Computed values

| Compound | Space group | Case | Functional | Remark | Result |
|---|---|---|---|---|---|
| monoclinic Ga2O3 | - | nickel-on-gallium substitution (Ni_Ga), charge -1, spin 1, on the Ga site with 6 O at a mean 2.00 Å, about Cs symmetry, nucleus: O with 3 Ga at 1.84 to 2.03 Å and 1 Ni at 2.13 Å, 2.13 Å from the atom with the most spin, mean of 2 alike | HSE06 | - | net p spin on the atom (in its PAW sphere) 0.029 electrons |
| Cu2O(100) with 5.6 bridging OH per nm² (a model of copper's native oxide) | - | reaction RuO4 → RuO3* + O*, 1.43 nm² cell, gas at 10 Pa | transition-state theory on rev-vdW-DF2//r²SCAN+rVV10 | this method missed its lab check on sticking probabilities; a lower path may exist; a spin crossing wasn't calculated; a structure isn't fully relaxed; an electron probably moves on adsorption; its electronic state is in doubt; the product can fall back, so it assumes a further step that takes 1 s; with estimated vibrations | log10 of the net rate per site in s⁻¹, ignoring competing reactions (150 °C) -13.0; log10 of the net rate per site in s⁻¹, ignoring competing reactions (250 °C) -10.7; log10 of the net rate per site in s⁻¹, ignoring competing reactions (350 °C) -9.6; log10 of the net rate per site in s⁻¹, ignoring competing reactions (450 °C) -9.9 |
| baddeleyite (ZrO2) | - | nitrogen at an interstitial site (N_i), charge 0, spin 1/2, about C1 symmetry, nucleus: Zr with 7 O at 2.10 to 2.32 Å and 1 N at 2.20 Å, 2.2 Å from the atom with the most spin | r²SCAN on HSE06 geometries | this charge is never the stable one | quadrupole coupling eQVzz/h of ⁹¹Zr 16.8 MHz; net spin on the atom (in its Voronoi cell) -0.004 electrons |
| vapor-phase conversion of Mo(C6H6)(CO)2 into MoH(C6H6)(SiH3)(CO)2 via SiH4 oxidative addition | - | - | ωB97X-D3(BJ) | the bond is only partly broken in the product | reaction entropy at 298 K and 1 bar -146.7 J/(mol K); zero-point contribution to the reaction enthalpy 8.7 kJ/mol |
| SiO2 on (11-20)-oriented SiC (4H polytype) | - | Si atom (bonded to 3 O at 1.62 to 1.63 Å and 1 Si at 2.46 Å; 1.3 Å from the defect's centre; 4.5 Å into the amorphous SiO2 from the interface) at an O vacancy (charge 0; 4.0 Å into the amorphous SiO2 from the interface) in a stack | PBEsol ΔSCF on HSE06 geometries | atoms' shifts narrowly missed their lab check; one small model of the interface; the frozen core made Si's shifts 12% too large in test molecules | core-level Si 2p binding-energy shift (relative to the same atom without the defect) -0.60 eV; initial-state part of the Si 2p shift (relative to the same atom without the defect) -0.13 eV; final-state (screening) part of the Si 2p shift (relative to the same atom without the defect) -0.47 eV |
| HCOOH adsorbed on Rh(111) with a precoverage of 3.0 CH2CHCH2 nm⁻² | - | periodic surface cell of 1.01 square nanometres | optB88-vdW//rev-vdW-DF2 | the same calculation in rev-vdW-DF2 missed its lab check on clean surfaces; an adsorbed state may be short-lived | change in adsorption energy from the clean surface (positive if weaker) 0.18 eV |
| the gas-phase dissociative electron attachment e⁻ + SnBrI → SnI + Br⁻ | - | - | PBE0-D3(BJ)//ωB97X-D3(BJ) | not checked against measurements | thermochemical threshold energy at 0 K 0.04 eV |
| am-InGaZnO4 | - | Ga atom (bonded to 4 O; 3.63 Å from the defect) at an O vacancy (charge +2; the missing O was bonded to 1 In, 1 Ga and 2 Zn; nearest metals Zn at 1.9 Å, Ga at 2.4 Å, Zn at 2.5 Å, In at 2.6 Å and Ga at 3.4 Å) | r2SCAN | not checked against measurements; a learned potential made the glass; includes a lasting rearrangement of the glass; without the cell's charged background, about 0.2 eV higher per unit of positive charge; with the core hole its sign may differ | initial-state Ga 1s binding-energy shift (relative to its element's mean in the defect-free film) 0.03 eV; initial-state Ga 1s binding-energy shift (relative to the same atom without the defect) -0.08 eV |
| Ta(NH2)Cl2/ε-TaN(10-11) (N-terminated surface) | - | - | rev-vdW-DF2 | this method missed its lab check | formation energy (against Ta(s), HCl(g), NH3(g) and H2(g)) -5.25 eV |
| Al2La | Fd-3m | La on Al's site | r2SCAN | - | relaxation volume (192-site supercell) 24.7 Å³; distance from the defect atom to the nearest Al atom 3.05 Å; Bader charge of the La defect atom 0.37 e |
| low-cristobalite SiO2(101) with 4.9 single silanol groups per square nanometre | - | reaction O-MoCl4* + MeOH → O-MoCl3(OMe)* + HCl (co-reactant's ligand exchange; following O-H* + MoCl5 → O-MoCl4* + HCl; the grafted Mo is bonded to one O of the surface), 1.63 nm² simulation cell | HSE06-D3(BJ)//r²SCAN+rVV10 with a CCSD(T) cluster correction | not checked against measurements | adsorption energy before reaction (negative if bound) -1.13 eV; reaction energy (from the separated reactants to the separated products) 0.07 eV; reaction energy (from the separated reactants to the adsorbed products, before desorption) -0.36 eV; desorption energy of the gaseous product 0.43 eV |
| zincblende GeSi | - | nickel at an interstitial site (Ni_i), modeled as ordered, uncharged defect | r2SCAN | rough, as an atom is too loosely held to be harmonic | stretching force constant between Ni and Si (the 3 nearest Si) 3.7 eV/Å²; stretching force constant between Ni and Ge (the 3 nearest Ge) 3.2 eV/Å² |
| a-Si3N4 with 4.3 NH2/nm² and 4.3 NH/nm² | - | tetrakis(dimethylamido)titanium adsorbed, 1.16 nm² periodic slab model | transition-state theory on r²SCAN+rVV10 | not checked against measurements; one patch of a glass that a learned potential made; the slab has a lower form | Arrhenius activation energy of molecular desorption (250 °C) 0.82 eV; log10 of the prefactor of molecular desorption in s⁻¹ (250 °C) 18.4; log10 of the rate constant of molecular desorption in s⁻¹ (150 °C) 8.6; log10 of the rate constant of molecular desorption in s⁻¹ (250 °C) 10.5; log10 of the rate constant of molecular desorption in s⁻¹ (350 °C) 11.8; log10 of the rate constant of molecular desorption in s⁻¹ (450 °C) 12.6 |
| F⁻ + GeCl⁺ ion-pair channel of gas-phase GeFCl under electron impact | - | - | CCSD(T)//ωB97X-D3(BJ) | not checked against measurements | thermochemical threshold energy at 0 K 9.48 eV |
| amorphous 1:1:2 indium-gallium-zinc oxide | - | O atom (bonded to 1 Ga and 3 Zn at 1.84 to 2.15 Å), pristine, quenched model 3 | r2SCAN | such values missed their lab check; a learned potential made the glass | quadrupole coupling C_Q of ¹⁷O -4.27 MHz; field-gradient asymmetry η 0.54 |
| W(110) surface with a 1/2 ML (2×1) oxygen overlayer in threefold sites | - | - | PBEsol on r²SCAN+rVV10 geometries | - | work function 5.2 eV |